First-principles data

At the r2SCAN+U level, monoclinic Ni2Co2O5 [No. 12] shows a largest local moment of 2.76 Bohr magnetons, a magnetic polarization J of 0.00 T and a magnetic energy difference ΔE = E_other − EFM (lowest-energy other order) of -86 meV per magnetic atom. At the r2SCAN+rVV10 level, rhombohedral PbCdIn2Te4 [No. 160] shows a density ρ of 6.75 g/cm3, an energy above the convex hull of competing phases of 79 meV atom⁻¹, a cohesive energy per atom of 2.86 eV per atom and a DOS at the Fermi level of 0.26 per eV per atom. At the r2SCAN level, hexagonal CeRu3B2 [No. 191] shows a density ρ of 9.79 g/cm3, an energy above the convex hull of competing phases of -23 meV atom⁻¹, a cohesive energy per atom of 6.41 eV per atom and a DOS at the Fermi level of 0.65 per eV per atom. At the r2SCAN+U level, cubic KPbCrF6 [No. 216] shows a density ρ of 5.49 g/cm3. According to r2SCAN+rVV10, Na3AuO [Pm-3m] has a calculated Eg of 1.33 eV. In the lab, Nb3Br8 (β, R-3m) shows a density of 5.404 g/cm³ (X-ray density). At the r2SCAN+D4 level, trigonal Nb3Br8 [No. 156] shows a density ρ of 5.19 g/cm3 and an energy above the convex hull of competing phases of -44 meV atom⁻¹. According to spin-polarised G0W0 from HSE06 (with PBEsol+U's spin-orbit coupling added), monoclinic MgCoFe4O8 [No. 12] has a CBM spin splitting (G0W0+SOC, HSE06 starting point) of 0.74 eV, a QP band gap Eg (G0W0/HSE06, with SOC) of 2.56 eV and an offset of the lowest unoccupied d level above the conduction band edge from HSE06-based G₀W₀ including spin-orbit coupling of 0.00 eV. At the r2SCAN level, rhombohedral AgRuF6 [No. 148] shows a largest local moment of 1.61 Bohr magnetons, a magnetic polarization J of 0.00 T and a magnetic energy difference ΔE = E_other − EFM (lowest-energy other order) of -3 meV per magnetic atom. At the r2SCAN level, hexagonal HfRuSi [No. 189] shows a V/N of 15.5 A^3/atom. According to DD-r2SCANH with spin-orbit coupling, orthorhombic Lu2TeO6 [No. 18] has a calculated Eg of 6.44 eV. At the r2SCAN+rVV10 level, hexagonal NaTl2Ag3S3 [No. 194] shows a V/N of 22.3 A^3/atom. When MnTe (P63/mmc) is measured, the optical gap is 1.35 eV (hexagonal, 80 K, optical absorption). According to HSE06, NiAs-type MnTe has a calculated Eg of 1.37 eV. At the HSE06 level, CsK2Lu3O6 [C2/m] shows a magnetization M of 0.00 Bohr magnetons per atom. At the r2SCAN level, rhombohedral RbNdTe2 [No. 166] shows a density ρ of 5.05 g/cm3 and an energy above the convex hull of competing phases of -146 meV atom⁻¹. According to r2SCAN, tetragonal HoAg2Si2 [No. 139] has a formation enthalpy of -0.40 eV per atom. According to r2SCAN, monoclinic Cs2Os2O9 [No. 8] has a formation enthalpy of -1.30 eV per atom. At the r2SCAN+rVV10 level, tetragonal RbFe2Cl2F5 [No. 139] shows a formation enthalpy of -2.33 eV per atom. At the r2SCANh level, orthorhombic Ac2TiO2N2 [No. 44] shows a calculated minimum direct band gap of 2.62 eV, a density ρ of 8.80 g/cm3 and an energy above the convex hull of competing phases of -31 meV atom⁻¹. At the GW (G0W0 from r2SCAN) level, trigonal LiScZr2Se6 [No. 162] (start: r²SCAN) shows a calculated Eg of 1.55 eV. According to r2SCAN+U, monoclinic Co2Al3F15 [No. 3] has a magnetization M of 0.00 Bohr magnetons per atom. According to r2SCAN, trigonal Ni2ZnAl2 [No. 164] has a density ρ of 5.82 g/cm3, an energy above the convex hull of competing phases of 99 meV atom⁻¹, a cohesive energy per atom of 4.04 eV per atom and a DOS at the Fermi level of 0.39 per eV per atom. At the r2SCAN+rVV10 level, orthorhombic CdTlSb [No. 62] shows a density ρ of 8.46 g/cm3, an energy above the convex hull of competing phases of -17 meV atom⁻¹, a cohesive energy per atom of 2.27 eV per atom and a DOS at the Fermi level of 0.01 per eV per atom. At the r2SCAN+U+rVV10 level, monoclinic CrNbCl6 [No. 12] shows a formation enthalpy of -1.41 eV per atom. According to r2SCAN, orthorhombic VOsSi [No. 62] has a V/N of 13.9 A^3/atom. According to r2SCAN, orthorhombic RbPaS3 [No. 63] has a magnetization M of 0.00 Bohr magnetons per atom. At the r2SCANh level, Ca2RuH4 [Cmcm] shows a calculated minimum direct band gap of 1.34 eV, a density ρ of 3.36 g/cm3 and an energy above the convex hull of competing phases of 42 meV atom⁻¹. According to r2SCAN+rVV10, Th3P4-type Nd3Se4 has a bulk modulus of 80 GPa. At the r2SCAN level, monoclinic CrGeO3(OH) [No. 6] shows a formation enthalpy of -1.86 eV per atom. According to r2SCAN, tetragonal Li2AlBS4 [No. 82] has a magnetization M of 0.00 Bohr magnetons per atom. At the r2SCAN+rVV10 level, tetragonal KAlS2 [No. 82] shows a formation enthalpy of -1.44 eV per atom. According to r2SCAN, CsSH [P4mm] has a magnetization M of 0.00 Bohr magnetons per atom. At the r2SCAN level, orthorhombic LiScZrO4 [No. 26] shows a density ρ of 4.13 g/cm3 and a cohesive energy per atom of 6.65 eV per atom.